DFT results

Within WC, ZrGeO$_4$ (Cmmm) ((001) in-plane biaxial strain of -1.5%) is found to have an E$_{strain}$ of 6.361 meV atom⁻¹ and a half-trace of the in-plane stress tensor (compression negative) of -5.987 GPa.